We ran HSE06 on orthorhombic AlB2N3 (space group Cmc21) (under 4 GPa) and found that its calculated VBM–CBM gap is 5.76 eV.